Calculated properties

Compound  Symmetry  Case  Functional  Remark  WF [eV]
In4GeS3  I4/mmm  (100) surface, 13.9 Å film  BEEF-vdW  -  4.35
ZrHf3C2N2  R3m, no. 160  (11-20) surface, 8.1-Å-thick slab  HSE06  -  2.97
HfVAu4  P4/mmm  (110) surface, 4.9 Å film  HSE06  doubtful  4.52
PdBaGe2  R-3m, no. 166  (11-20) surface, 6.4-Å-thick slab  PBEsol  -  3.40
Cu3Au2Pt2  P-1, no. 2  (100) surface, 8.1-Å-thick slab  LDA  -  5.37
Au4Ca5Ge  P4/mmm, no. 123  (110) surface, 5.0-Å-thick slab  HSE06  doubtful  2.61
Cd2Ba  Imma, no. 74  (110) surface, 8.8-Å-thick slab  HSE12  -  2.78
TaBa2O4  I4/mmm, no. 139  (001) surface, 13.3-Å-thick slab  HISS  doubtful  2.61